The etch step (*Ge)2GeI2 + I(g) → (*Ge)GeI3 + *Ge• (I• breaking the Ge-Ge back bond; once the site has reacted with 1 HI) on Ge(111), with one H on each top Ge atom (1.25 nm² cell) was studied in r²SCAN+rVV10 (remark: its electronic state is in doubt), where its d(Ge–I) of the new bond in the product equals 2.58 angstrom.